* calcium rhodium zinc boride (CaRh2Zn2B) (P4/mmm): PBEsol lowest optical phonon at the zone centre (negative if imaginary) 102.7 cm⁻¹, resistivity from phonons at 300 K (in the basal plane) 23.03 μΩ cm, resistivity from phonons at 300 K (along c) 21.66 μΩ cm, electron-phonon coupling constant λ 0.367, electrons' mean free path at 300 K 7.892 nm
* Ca2ZnO3 (C2/m): PBEsol lowest optical phonon at the zone centre (negative if imaginary) 91.67 cm⁻¹
* Pb5SSe2Te2 (R3m): PET-MAD-S 1.6 (machine-learned potential) lowest optical phonon at the zone centre (negative if imaginary) 25.20 cm⁻¹
* Mg3Ir2RuIn3 (P-62m): PBEsol lowest optical phonon at the zone centre (negative if imaginary) 32.92 cm⁻¹
* Hg3Se2Te3Zn2 (Imm2): SevenNet-0 (machine-learned potential) lowest optical phonon at the zone centre (negative if imaginary) 11.98 cm⁻¹
* SnGe4Si (Imm2), at 1.5 GPa: HSE06 lowest optical phonon at the zone centre (negative if imaginary) 64.91 cm⁻¹
* strontium telluride (Sr4Te3) (R-3m): r²SCAN lowest optical phonon at the zone centre (negative if imaginary) 37.80 cm⁻¹
* fluorite-type In2Pt, (111) biaxial strain, ε = +2.4%: LDA lowest optical phonon at the zone centre (negative if imaginary) 137.4 cm⁻¹
* InGa4P4Sb (R3m), +2.25% shear strain between [11-20] and [1-100]: PBEsol lowest optical phonon at the zone centre (negative if imaginary) 36.35 cm⁻¹
* Al3InP2Sb2 (Cm), (001) biaxial strain, ε = +2%: r²SCAN lowest optical phonon at the zone centre (negative if imaginary) 59.00 cm⁻¹
* rock-salt CaO (Fm-3m), -1% biaxial strain in the (110) plane: BLYP+D3 lowest optical phonon at the zone centre (negative if imaginary) 286.0 cm⁻¹
* CNTiW (Pmn2_1): PBEsol lowest optical phonon at the zone centre (negative if imaginary) 151.4 cm⁻¹, electron-phonon coupling constant λ 0.699, electrons' mean free path at 300 K 1.890 nm